At the PBEsol level, a Cd dopant on a Zn site (CdZn) in intermetallic ScPt₆Zn (No. 123) (on 1 of 4 sublattice sites) shows a ΔE_sub of 0.65 eV. According to AM05, a Ti dopant on a Cu site (TiCu) in 3R-copper indium oxide (on 1 of 7 sublattice sites) (remark: doubtful: it includes the strain energy of another functional's geometry) has a ΔE_sub of -0.81 eV. According to r²SCAN, a Te dopant on a S site (TeS) (6-fold site) in ikunolite (Bi₄S₃) (on 1 of 12 sublattice sites) (remark: doubtful: it includes the strain energy of another functional's geometry) has a ΔE_sub of 0.80 eV. According to vdW-DF2, a Zn dopant on an In site (ZnIn) in hafnium indium sulfide (Hf₆In₂S) (No. 225) (on 1 of 8 sublattice sites) has a ΔE_sub of 0.40 eV. According to HSE06, a Sc dopant on a Sn site (ScSn) in intermetallic ZnSnBi₂ (No. 122) (on 1 of 8 sublattice sites) (remark: doubtful: it includes the strain energy of another functional's geometry) has a ΔE_sub of -0.16 eV. According to HSE06, a Zn dopant on a Hg site (ZnHg) in velikite (Cu₂HgSnS₄) (on 1 of 4 sublattice sites) (remark: doubtful: it includes the strain energy of another functional's geometry) has a ΔE_sub of -1.33 eV. At the r2SCAN+rVV10 level, a Si dopant on a Ga site (SiGa) in ordered In₀.₆Ga₀.₄P₀.₄Sb₀.₆ (No. 5) (on 1 of 6 sublattice sites) (remark: doubtful) shows a ΔE_sub of 1.54 eV. According to r²SCAN, Bi substituting for Se in Cd2HgSeTe2 (Cmc21) (1 in 6) has a ΔE_sub of 2.06 eV. According to r2SCAN+rVV10, a Ti dopant on a vanadium site (Ti_V) (site 1 of 2) in calcium zirconium vanadium oxide (CaZrV₂O₈) (No. 119) (on 1 of 6 sublattice sites) (remark: doubtful: it includes the strain energy of another functional's geometry) has a ΔE_sub of 1.25 eV. At the BEEF-vdW level, a vanadium dopant on a Hf site (site 5 of 5) in ordered HfSe₁.₄Te₀.₆ (No. 156) (on 1 of 15 sublattice sites) (remark: doubtful: it includes the strain energy of another functional's geometry) shows a ΔE_sub of 1.87 eV. According to r2SCAN+D3(BJ)-ATM, a Se dopant on a S site (SeS) in K₂Cd₂STe₂ (No. 12) (on 1 of 4 sublattice sites) has a ΔE_sub of 0.29 eV. According to MACE-MPA-0 (machine-learned potential), In substituting for Ga in YPd8Ga4 (C2/m) (1 in 8) has a ΔE_sub of 0.76 eV. At the r²SCAN level, a vanadium dopant on an Ir site in calcium iridium oxide (Ca₄IrO₆) (No. 167) (on 1 of 4 sublattice sites) shows a ΔE_sub of -5.64 eV. At the r²SCAN level, In substituting for Cd in CdHg3STe3 (Amm2) (1 in 4) shows a ΔE_sub of 0.56 eV. At the PBEsol level, a Pt dopant on a Ni site (PtNi) in palladium cobalt nickel germanide (PdCo₂NiGe₂) (No. 156) (on 1 of 6 sublattice sites) shows a ΔE_sub of 0.27 eV. At the PBEsol level, a Cu dopant on a Co site (CuCo) in natrochalcite-type NaH₃Co₂Mo₂O₁₀ (on 1 of 4 sublattice sites) (remark: doubtful: the cell isn't fully relaxed) shows a ΔE_sub of 0.23 eV. According to PET-MAD-S 1.6 (machine-learned potential), a La dopant on a Ca site (LaCa) in calcium scandium rhodium phosphide (Ca₂ScRh₇P₃) (No. 119) (on 1 of 4 sublattice sites) has a ΔE_sub of -0.86 eV. According to r²SCAN, an As dopant on a S site (AsS) (site 1 of 8) in tantalum tungsten molybdenum sulfide (TaW₂MoS₈) (No. 8) (on 1 of 32 sublattice sites) (remark: doubtful: it includes the strain energy of another functional's geometry) has a ΔE_sub of 2.03 eV. At the r²SCAN level, a Li dopant on a Pd site (LiPd) in intermetallic Y₃PdAg₂ (No. 164) (on 1 of 6 sublattice sites) shows a ΔE_sub of 1.77 eV. At the PET-MAD-S 1.6 (machine-learned potential) level, a Hf dopant on a W site (HfW) (site 1 of 2) in tantalum tungsten molybdenum phosphide (TaW₂MoP₄) (No. 156) (on 1 of 8 sublattice sites) shows a ΔE_sub of -1.89 eV. According to r²SCAN, Al substituting for Os in Li2OsCl6 (R-3) (1 in 4) (remark: doubtful: it includes the strain energy of another functional's geometry) has a ΔE_sub of -4.77 eV. At the r²SCAN level, an In dopant on a Ga site (InGa) (site 1 of 2) in gallium aluminum nitride (Ga₂AlN₃) (No. 157) (on 1 of 12 sublattice sites) shows a ΔE_sub of 1.63 eV. At the PET-MAD-S 1.6 (machine-learned potential) level, a P dopant on an As site (PAs) (site 1 of 3) in In₈N₃As₅ (No. 25) (on 1 of 10 sublattice sites) shows a ΔE_sub of 0.00 eV. According to HSE06, a Ba dopant on a Cs site (BaCs) in cesium sodium iron bromide (Cs₂NaFeBr₆) (No. 139) (on 1 of 6 sublattice sites) (remark: not the ground state; doubtful: it includes the strain energy of another functional's geometry) has a ΔE_sub of -2.20 eV. At the r2SCAN-L level, a Cd dopant on an Al site (CdAl) in silver gold aluminum oxide (AgAuAl₂O₄) (No. 187) (on 1 of 8 sublattice sites) (remark: doubtful: it includes the strain energy of another functional's geometry) shows a ΔE_sub of 6.91 eV. According to r²SCAN, a Ti dopant on a vanadium site (Ti_V) in intermetallic VIr₂Co (No. 123) (on 1 of 8 sublattice sites) has a ΔE_sub of -0.95 eV. At the PET-OMat-S+D3(BJ) (machine-learned potential) level, a Cd dopant on a Li site (CdLi) in lithium silver bromide (LiAg₃Br₄) (No. 121) (on 1 of 4 sublattice sites) shows a ΔE_sub of 2.55 eV. At the HSE06 level, a Ni dopant on a Hf site (NiHf) in AlB2-type hafnium diboride (No. 191) (on 1 of 8 sublattice sites) shows a ΔE_sub of 4.92 eV. According to PBEsol, a Sc dopant on an Y site (ScY) (next to 6 S) in Y₃SeS₂ (No. 164) (on 1 of 12 sublattice sites) has a ΔE_sub of 0.47 eV. According to PET-MAD-S 1.6+D3(BJ) (machine-learned potential), a Sb dopant on an As site (SbAs) in In₃P₂As (No. 25) (on 1 of 4 sublattice sites) has a ΔE_sub of 0.60 eV. According to LDA, a Sc dopant on a Hf site (ScHf) (site 2 of 3) in hafnium tantalum aluminum carbide (Hf₃TaAl₂C₂) (No. 156) (on 1 of 12 sublattice sites) (remark: doubtful: it includes the strain energy of another functional's geometry) has a ΔE_sub of 0.54 eV. At the PBEsol level, Bi substituting for Sn in AuSn2 (C2/c) (1 in 16) shows a ΔE_sub of 0.26 eV.